Y3Pt2Ni, (110) film, about 12 Å thick ({110} on the underlying cubic axes); vdW-DF-cx; average DOS within approximately ±0.2 eV of the Fermi level: 0.677 states/eV per atom
V2Al3 (001) surface in P4132, d_slab = 8.3 Å; HSEsol; average DOS within approximately ±0.2 eV of the Fermi level: 0.545 states/eV per atom
Au4Zn (10-11) surface in R-3m, d_slab = 7.5 Å; r2SCAN meta-GGA; average DOS within approximately ±0.2 eV of the Fermi level: 0.321 states/eV per atom
HfZr2Zn3 in P4/mmm; r²SCAN+SOC; average DOS within approximately ±0.2 eV of the Fermi level: 0.219 states/eV per atom
NbMo in P4/nmm; vdW-DF3-opt2; average DOS within approximately ±0.2 eV of the Fermi level: 0.645 states/eV per atom
AuAg2 (100) surface in Immm, d_slab = 7.1 Å; r²SCAN+SOC (remark: doubtful); average DOS within approximately ±0.2 eV of the Fermi level: 0.381 states/eV per atom
V4W5 in C2/m, (010) surface, 6.5 Å film; HSE06 hybrid DFT; average DOS within approximately ±0.2 eV of the Fermi level: 0.822 states/eV per atom
V3Mn2Co (110) surface in P4/mmm, d_slab = 8.1 Å; optPBE-vdW; average DOS within approximately ±0.2 eV of the Fermi level: 0.943 states/eV per atom; spin polarisation in the vicinity of the Fermi level: 11.64 %; largest local spin magnetic moment μ_spin: 0.735 μB